Simulation summary

1. AlGaYN3 (No. 44), lattice parameters set to ScGaAlN3 values: RPBE theoretical band gap Eg 1.58 eV
2. ZnSiO3 (C2/m): HSE06@PBE theoretical band gap Eg 5.06 eV
3. ordered Sn0.5Ge0.25Si0.25 (No. 156), at a pressure of 1.5 GPa: DFT (PBE) theoretical band gap Eg 0.00 eV
4. rutile germania, -1% equibiaxial strain in (001): DFT (PBEsol) theoretical band gap Eg 1.54 eV [experiment: unstrained GeO2 (rutile, P42/mnm): band gap 4.68 eV]